Computed values

According to r²SCAN+U, triclinic BiNiNbO5 in P-1 has a convex hull distance ΔE_hull of 75 meV atom⁻¹, a D_calc of 6.36 g cm⁻³ and a formation energy with SOC of -1.981 eV/atom.